| formula | symmetry | system | measured | functional | calculated largest Eg near the Fermi energy [eV] | calculated electronic gap between occupied and empty levels [eV] |
|---|---|---|---|---|---|---|
| rhombohedral magnesium cyanamide (MgCN₂) | R3̄m | Pd substitutional on Mg (PdMg), site fraction 1/16 | - | DFT (PBEsol) | 1.923 | 0.683 |
| rock-salt aluminum nitride | - | Te substitutional on Al (TeAl), site fraction 1/27 | undoped AlN (2H, P63mc): band gap 6.2 eV (direct) | DFT (r2SCAN) | 3.251 | 0.000 |